Q: What does r2SCAN give for Gd$_3$Ag$_2$Al$_7$ (R$\bar{3}$m)?
A: The ε′(633 nm) is 2.4 and the imaginary part of the dielectric function at 633 nm is 26.

Task: estimate the r2SCAN+rVV10 result for AuGa2Te4 (P-42m).
Answer: bulk modulus 40 GPa

Task: estimate the r2SCAN result for the 119Sn Mössbauer spectrum of ScAgSn (P$\bar{6}$2m).
Answer: ⟨δ⟩ relative to CaSnO$_3$ or SnO$_2$ 1.68 mm/s

Q: What does r2SCAN+rVV10 give for Ba$_2$MnS$_4$ (Pnma)?
A: The average net Bader charge per Ba atom is 1.51 e, the average net Bader charge per Mn atom is 1.18 e and the average net Bader charge per S atom is -1.05 e.

Q: What does r2SCAN+rVV10 give for Na2BeGeTe4 (I-4)?
A: The modulus of the germanium nuclear quadrupole coupling e²Qq/h is 9.50 MHz, the position of the highest-frequency peak in the germanium NQR spectrum is 1.58 MHz, the V$_{zz}$(Te) is 51.9 ×10²¹ V/m² and the Te-site field-gradient asymmetry parameter is 0.38.

Task: estimate the r2SCAN+rVV10 result for Bi$_2$SbTe$_3$ (P$\bar{3}$m1).
Answer: NN Sb–Te separation 3.01 Å, shortest Bi–Bi bond length 3.03 Å and NN Bi–Te separation 3.07 Å

Q: What does r2SCAN give for La$_2$Ir$_4$SbAs$_3$ (P$\bar{4}$m2)?
A: The bulk modulus is 156 GPa.

Q: What does r2SCAN give for Mg$_6$Pd$_5$In (Immm)?
A: The average net Bader charge per Mg atom is 1.58 e, the average net Bader charge per Pd atom is -1.73 e and the average net Bader charge per In atom is -0.83 e.

Q: What does r2SCAN+rVV10 give for C$_6$H$_4$PbS$_2$ (P2$_1$/c)?
A: The bulk modulus is 30 GPa.

Q: What does r2SCAN give for Sr$_2$Ag$_7$ (R$\bar{3}$m)?
A: The density of states at the Fermi level is 0.48 per eV per atom.

Task: estimate the r2SCAN+rVV10 result for C$_{12}$H$_{12}$N$_6$O$_4$ (P$\bar{1}$).
Answer: band-gap shift per unit pressure -56.3 meV/GPa, computed band gap volume deformation potential 0.72 eV, computed change in the smallest direct energy gap per unit volumetric strain 0.99 eV and bulk modulus (K) 12.9 GPa

Task: estimate the r2SCAN result for MgRhPtSn (I$\bar{4}$m2).
Answer: Rh 4d PDOS at E$_F$ (states/eV/Rh atom) 0.36, Pt 5d PDOS at E$_F$ (states/eV/Pt atom) 0.17, Sn 5s PDOS at E$_F$ (states/eV/Sn atom) 0.045 and Sn 5p PDOS at E$_F$ (states/eV/Sn atom) 0.29

Q: What does r2SCAN give for NbCu$_3$ (Pmmn) (remark: metallic, and in good metals electrons carry most of the heat)?
A: The bulk-to-shear modulus ratio is 3.00, the longitudinal sound velocity is 5.38 km/s, the transverse elastic wave velocity v$_t$ is 2.58 km/s, the average speed of sound is 2.91 km/s, the Debye temperature θ$_D$ is 367 K and the minimal lattice thermal conductivity (k$_{min}$) is 1.1 W/m·K.

Q: What does r2SCAN+rVV10 give for BaAuCmSe$_3$ (Cmcm)?
A: The Cm spin moment magnitude (with SOC) is 6.57 μB.

Q: What does r2SCAN+rVV10 give for C$_{19}$H$_{18}$N$_2$O (Cc)?
A: The energy offset between the first and second valence bands is 0.00 eV.

Q: What does r2SCAN give for MgPd12Ag3 (P4/mmm)?
A: The NN Mg–Pd separation is 2.76 Å, the shortest Pd–Pd bond length is 2.76 Å and the NN Pd–Ag separation is 2.79 Å.